{"compound": "orthorhombic Sc2ZrSiO4(AsO4)2", "space_group": "#74", "method": "r²SCAN", "net magnetic moment μ [μB per atom]": 0.00}
{"compound": "monoclinic Rb2Li3CuSeS2", "space_group": "#12", "method": "rev-vdW-DF2", "net magnetic moment μ [μB per atom]": 0.00}